DFT results

Within DFT (r2SCAN), Rb$_3$Mg$_2$CdF$_9$ (P$\bar{3}$m1) is found to have a VB1–VB2 splitting of 0.00 eV. iron tetraphosphide (C2/c) was studied in DFT (r2SCAN), where its VB1–VB2 splitting equals 0.43 eV. Within r²SCAN+rVV10, Na$_2$CeGeTe$_4$ (P2/m) is found to have a VB1–VB2 splitting of 0.42 eV. Within DFT (r2SCAN), NaZnZr$_2$F$_{11}$ (C2/m) is found to have a VB1–VB2 splitting of 0.13 eV. W$_2$MoSe$_4$S$_2$ (P3m1) was studied in r²SCAN+rVV10, where its VB1–VB2 splitting equals 0.11 eV. MgPtTeO$_6$ (P$\bar{3}$1c) was studied in DFT (r2SCAN), where its VB1–VB2 splitting equals 0.00 eV. barium titanium sulfide (P2$_1$/m) was studied in r²SCAN+rVV10, where its VB1–VB2 splitting equals 0.19 eV. Ba$_2$NdAlO$_5$ (P2$_1$) was studied in DFT (r2SCAN), where its VB1–VB2 splitting equals 0.05 eV. Within r²SCAN+rVV10, C$_9$H$_{10}$O$_2$ (P2$_1$) is found to have a VB1–VB2 splitting of 0.00 eV. Sr2YAsO6 (R-3) was studied in DFT (r2SCAN), where its VB1–VB2 splitting equals 0.00 eV. silver tellurite (P2$_1$/c) was studied in DFT (r2SCAN), where its VB1–VB2 splitting equals 0.02 eV. Within r²SCAN+rVV10, La$_2$SiCl$_2$ (P$\bar{3}$m1) is found to have a VB1–VB2 splitting of 0.00 eV. Within r²SCAN+rVV10, C$_{21}$H$_{16}$N$_2$O (Cc) is found to have a VB1–VB2 splitting of 0.00 eV. Within DFT (r2SCAN), Mg$_7$(HPO$_4$)$_4$(PO$_4$)$_2$ (P$\bar{1}$) is found to have a VB1–VB2 splitting of 0.05 eV. Within DFT (r2SCAN), TlBi$_2$NpO$_8$ (C2/m) is found to have a VB1–VB2 splitting of 1.17 eV. Sr$_4$Se$_3$S (P2/c) was studied in r²SCAN+rVV10, where its VB1–VB2 splitting equals 0.00 eV.